First-principles data

1. AuBr2 (P-1): r2SCAN+rVV10 magnetic moment 0.00 μ_B/atom
2. Nd5GaTe4 (I4/m): r2SCAN+rVV10 (remark: 4f moments left out) magnetic moment 0.00 μ_B/atom
3. PbSbO2I (I4mm): HSE06+D3 average volume per atom 20.3 Å^3/atom
4. AgZn2InS4 (I-4), temperature: 300, grain: 20: HSE06 maximum directional lattice thermal conductivity κ_lat at T = 300 K (BTE with HSE06 force constants) 5.20 W/m·K, directionally averaged lattice thermal conductivity κ_L of the isotopically pure crystal at 300 K from the HSE06 phonon BTE 5.17 W/m·K, four-phonon scattering fraction for heat-carrying phonons at 300 K (BTE, HSE06) 23.7 %, thermal-conductivity-weighted median phonon mean free path at 300 K from HSE06 BTE calculations 148.1 nm, phonon thermal conductivity along a at 300 K from the BTE with HSE06 force constants 5.20 W/m·K, κ_lat along the b axis at 300 K from the phonon Boltzmann equation in HSE06 5.20 W/m·K